r²SCAN predicts that triclinic BaC2O4 (barium ethanedioate) (P-1, No. 2) has a CBM effective mass of 5.00 m_e. r²SCAN+rVV10 gives triclinic CrPSe3 (P-1, No. 2) a CBM effective mass of 1.20 m_e. r²SCAN+rVV10 predicts that C6H14N2 (P21/c) has a CBM effective mass of 1.30 m_e. r²SCAN+U gives wolframite-type ferric niobate a CBM effective mass of 15.00 m_e.